Ru5Pt (Pmmn) was studied in PBEsol+SOC, where its density of electronic states g(E) within roughly 0.4 eV on either side of the Fermi level equals 0.965 states/eV per atom.
Ti3AlO6 (R3) was studied in PBEsol, where its density of electronic states g(E) within roughly 0.4 eV on either side of the Fermi level equals 0.565 states/eV per atom.
Within HSE06@PBE, the (100) surface of SnSiO4 (P-421m) (6.7 Å film) is found to have a calculated bandgap of 3.66 eV.
Al3As2PO12 (C2) was studied in r2SCAN (remark: doubtful: it includes the strain energy of another functional's geometry), where its ΔE_mix vs. P3121 AlAsO4 and P3121 AlPO4 equals 0.938 meV atom⁻¹.
Within r2SCAN, zinc at the aluminum position in L21 TiRu2Al (1 in every 8 substituted) is found to have a lattice parameter a of 6.057 Å, a ⟨d⟩ from the doped site to its 8 NNs of 2.637 Å and a per-atom volume change ΔV/V_0 of 0.004 %.
Sn2Si3CGe4 (010) (Cm) (7.8 Å slab) was studied in PBE, where its calculated bandgap equals 0.00 eV.
NiCoAl (F-43m) was studied in MACE-MPA-0 (machine-learned potential), where its volume per atom equals 13.9 Å^3/atom.
Within SevenNet-0 (machine-learned potential), yttrium at the scandium position in LiSc2Ga2 (P4/mbm) (1 in every 12 substituted) (remark: doubtful: it relaxed to a cell whose proportions differ from the given one's by over 8%) is found to have a ΔE_sub of 0.05 eV.
Within AM05, Ge5S2Te3 (Cm) is found to have a calculated bandgap of 0.42 eV.
Within r2SCAN, the (11-20) surface of Al2O3 (R3m) (6.0 Å film) is found to have a valence band maximum below the vacuum level of 6.92 eV.
hafnia (100) (P42/nmc) (3.6 Å slab) was studied in HSE06@PBE, where its valence band maximum below the vacuum level equals 7.24 eV.
WMo (010) (Cmmm) (18.0 Å slab) was studied in MACE-MPA-0 (machine-learned potential), where its E_surf equals 3.03 J/m2.
Hf3Mo2WN6 (P-62m) was studied in PBEsol, where its calculated bandgap equals 0.00 eV.
A neutral hydrogen interstitial in In4P3Sb (P-43m) (32-atom simulation cell) was studied in LDA, where its calculated ε(lowest unoccupied) − ε(highest occupied) equals 0.000 eV.
Within RPBE+D3, In2Ga2AlSb3As2 (Cm) (remark: doubtful: it includes the strain energy of another functional's geometry) is found to have a ΔE_mix vs. Cm In2Ga2AlSb5 and Cm In2Ga2AlAs5 of 14.36 meV atom⁻¹.
Within r2SCAN, Ta5Nb (P2/m) is found to have a volume per atom of 18.1 Å^3/atom.